{"formula": "GdNaO₂", "sg": "I4₁/amd, #141", "xc": "r2SCAN", "magnetic moment [μB per atom]": 0.0}
{"formula": "Ag2ReBr6", "sg": "R-3", "xc": "r²SCAN+rVV10", "magnetic moment [μB per atom]": 0.0}
{"formula": "Ca₂O₄Pu", "sg": "Pbam, #55", "xc": "r²SCAN+U", "magnetic moment [μB per atom]": 0.0}
{"formula": "LaPt₂Ti₂", "sg": "I4/mmm, #139", "xc": "r2SCAN", "magnetic moment [μB per atom]": 0.0}
{"formula": "Cs3PuNb2O8", "sg": "P-3m1", "xc": "r²SCAN+U", "magnetic moment [μB per atom]": 0.0}
{"formula": "RhSc₄Zr", "sg": "C2/m, #12", "xc": "r2SCAN", "magnetic moment [μB per atom]": 0.0}
{"formula": "GaMn₅Ru₆", "sg": "Cmmm, #65", "xc": "r2SCAN", "magnetic moment [μB per atom]": 1.2}
{"formula": "C₁₄H₁₀CuI₂O₅", "sg": "P1̄, #2", "xc": "r²SCAN+rVV10", "magnetic moment [μB per atom]": 0.0}
{"formula": "C₄Fe₄GdSr", "sg": "P4/mmm, #123", "xc": "r2SCAN", "magnetic moment [μB per atom]": 0.7}
{"formula": "As₂CuO₈Sr₂", "sg": "C2/m, #12", "xc": "r2SCAN", "magnetic moment [μB per atom]": 0.0}
{"formula": "Ca₂N₅NpTa", "sg": "Cmc2₁, #36", "xc": "r2SCAN", "magnetic moment [μB per atom]": 0.0}
{"formula": "C₄Mn₃O₁₂Tl", "sg": "R32, #155", "xc": "r²SCAN+U", "magnetic moment [μB per atom]": 0.7}
{"formula": "InMnO₆Tl₂", "sg": "P1, #1", "xc": "r2SCAN", "magnetic moment [μB per atom]": 0.0}
{"formula": "Li₃MnSe₆U₂", "sg": "C2/m, #12", "xc": "r2SCAN", "magnetic moment [μB per atom]": 0.0}
{"formula": "Ba₂FeO₆U", "sg": "Fm3̄m, #225", "xc": "r²SCAN+U", "magnetic moment [μB per atom]": 0.6}
{"formula": "CsAg2F6", "sg": "R-3", "xc": "r2SCAN", "magnetic moment [μB per atom]": 0.0}
{"formula": "LiBaMnO3", "sg": "Cmcm", "xc": "r²SCAN+U", "magnetic moment [μB per atom]": 0.0}
{"formula": "Zr4C2Se", "sg": "R-3m", "xc": "r2SCAN", "magnetic moment [μB per atom]": 0.0}
{"formula": "FeNi2Ir", "sg": "P4/mmm", "xc": "r2SCAN", "magnetic moment [μB per atom]": 1.3}
{"formula": "CrNO₅Ta₂", "sg": "C2/m, #12", "xc": "r²SCAN+U", "magnetic moment [μB per atom]": 0.0}
{"formula": "AuSc₂Y", "sg": "Cmcm, #63", "xc": "r2SCAN", "magnetic moment [μB per atom]": 0.4}
{"formula": "B₆CaCr₂", "sg": "Immm, #71", "xc": "r2SCAN", "magnetic moment [μB per atom]": 0.0}
{"formula": "CrMnNa₂Se₄", "sg": "P2/m, #10", "xc": "r2SCAN", "magnetic moment [μB per atom]": 0.9}
{"formula": "C₁₆H₁₂N₂NiO₅", "sg": "P1̄, #2", "xc": "r²SCAN+rVV10", "magnetic moment [μB per atom]": 0.0}
{"formula": "CoLaSn₂", "sg": "Pnma, #62", "xc": "r2SCAN", "magnetic moment [μB per atom]": 0.0}
{"formula": "F₈HgLiZn₂", "sg": "Cmmm, #65", "xc": "r2SCAN", "magnetic moment [μB per atom]": 0.0}
{"formula": "Ti2MnFe", "sg": "P4/mmm", "xc": "r2SCAN", "magnetic moment [μB per atom]": 0.2}
{"formula": "Ba2CaAg2CuF14", "sg": "C2/c", "xc": "r2SCAN", "magnetic moment [μB per atom]": 0.0}
{"formula": "GaLa₄Ru", "sg": "C2/c, #15", "xc": "r2SCAN", "magnetic moment [μB per atom]": 0.2}
{"formula": "MgMnCu4Zn2", "sg": "P4/mmm", "xc": "r2SCAN", "magnetic moment [μB per atom]": 0.0}
{"formula": "Al₃C₃Cr₄Zr₂", "sg": "C2/c, #15", "xc": "r2SCAN", "magnetic moment [μB per atom]": 0.0}
{"formula": "UOI", "sg": "C2/m", "xc": "r²SCAN+rVV10", "magnetic moment [μB per atom]": 0.0}